Computed values

[r2SCAN] Li5OBr3 (space group P4/mmm, No. 123): static dielectric constant κ = 13.8
[HSE06] KNaTa2O6 (space group R3): theoretical smallest direct gap = 3.76 eV
[r2SCAN] BaAcNi3As3O (space group P4/nmm, No. 129): volume per atom = 19.5 Å³/atom
[r2SCAN+D4] NbSe2Cl2 (space group C2/m, No. 12): DOS effective mass of electrons mde = 5.59 m_0, minimum energy separation to the next conduction band for states near the CBM = 0.76 eV, smallest principal value of the conduction-band effective mass tensor = 0.26 m_0, maximum directional electron effective mass = 15.82 m_0, energy separation to the next conduction band at the CBM = 0.95 eV, m*_DOS,h = 3.03 m_0